Computed values

Task: estimate the r²SCAN result for indium(III) phosphate (#62).
Answer: mean In Bader volume 11.7 Å^3, mean P Bader volume 2.8 Å^3 and mean O Bader volume 14.9 Å^3

Q: What does r²SCAN give for the barium silver germanide BaAgGe (#51)?
A: The bare intraband plasma frequency ħω_p is 3.44 eV, the smallest eigenvalue of the unscreened plasma frequency tensor is 2.58 eV, the ħω of the lowest plasmon is 9.46 eV, the percentage of solar radiation absorbed by an opaque slab is 56 %, the visible light transmittance of a 10 nm film is 35 % and the spectral width of the hyperbolic regime is 0.00 eV.

Task: estimate the r²SCAN result for MgRuZn4 intermetallic (#71).
Answer: CIELAB lightness L* 75, CIELAB a* 0.00, CIELAB yellow-blue coordinate b* -3 and C* 3

Task: estimate the r²SCAN result for the lanthanum platinum arsenide LaPt2As2 (#129).
Answer: ω_p 3.85 eV, √⟨v_F²⟩ 6.67 ×10⁵ m/s, λ × ρ_0 22.9 ×10⁻¹⁶ Ω m², ħω_p,min 2.50 eV, Drude plasma energy (maximum over directions) 4.37 eV and resistivity scaling figure of merit ρλ for the best axis 17.7 ×10⁻¹⁶ Ω m²

Q: What does r²SCAN+U+rVV10 give for the cesium rubidium manganese bromide CsRb2MnBr5 (#140)?
A: The net magnetic moment μ is 0.00 μ_B/atom.

Task: estimate the r²SCAN+rVV10 result for Ba2RhAuN (P4/mmm).
Answer: calculated fundamental gap including spin–orbit effects 0.00 eV

Q: What does r²SCAN give for La6YGa2 (C2/m)?
A: The heat of formation is -0.30 eV per atom.

Task: estimate the r²SCAN result for filled skutterudite CaFe4P12.
Answer: Ca 3d partial density of states at the Fermi level per eV per Ca atom 0.089, Fe 3d partial density of states at the Fermi level per eV per Fe atom 1.23 and P 3p partial density of states at the Fermi level per eV per P atom 0.15

Task: estimate the r²SCAN result for the gadolinium rhodium boride GdRh3B2 (#191).
Answer: CIELAB lightness L* 76, CIELAB a* 3, CIELAB yellow-blue coordinate b* 6 and C* 7

Q: What does r²SCAN+SOC give for C8H15NO6 (#4)?
A: The valence-band spin splitting is 1 meV and the magnitude of the conduction-band spin splitting is 0.00 meV.

Task: estimate the r²SCAN result for the sodium lead neptunium oxide NaPb2NpO6 (#14).
Answer: effective mass of conduction electrons along a direction inclined 24° to the reciprocal lattice vector a* 20 m_0 and electron effective mass along [010] 42 m_0

Task: estimate the r²SCAN shifted to the HSE06 gap result for LaTeO4F (#12).
Answer: n_∞ 1.70, optical dielectric constant 2.90, index of refraction at 589 nm 1.73, birefringence in the long-wavelength limit 0.073, optical birefringence at 589 nm 0.079 and Abbe number (ν_d) 37

Q: What does r²SCAN give for YPdZn intermetallic (#63)?
A: The average QTAIM charge of Y is 1.65 e, the average QTAIM charge of Pd is -1.43 e and the average QTAIM charge of Zn is -0.21 e.

Q: What does r²SCAN give for ZrTi2Fe9 intermetallic (#166)?
A: The atomic volume is 13.5 Å³ per atom.

Task: estimate the r²SCAN+rVV10 result for La6Sb3As2P (#12).
Answer: ω_p 0.95 eV, √⟨v_F²⟩ 4.01 ×10⁵ m/s, λ × ρ_0 228 ×10⁻¹⁶ Ω m², ħω_p,min 0.89 eV, Drude plasma energy (maximum over directions) 0.99 eV and resistivity scaling figure of merit ρλ for the best axis 214 ×10⁻¹⁶ Ω m²

Q: What does r²SCAN+rVV10 give for C20H20S2 (#2)?
A: The C24 is -1.0 GPa, the C25 is -3.6 GPa, the C26 is 4.6 GPa, the C34 is -4.3 GPa, the C35 is -7.1 GPa and the C36 is 5.1 GPa.